Computed values

* ZnGeN2 (P21/c): PBEsol d_min(Zn–any atom) 1.977 Å